Calculated properties

Calculations on a (010) film of TiNbO4 (about 10 Å thick ({110} on the underlying tetragonal axes)) with DFT-LDA yield a work function Φ of 4.4 eV.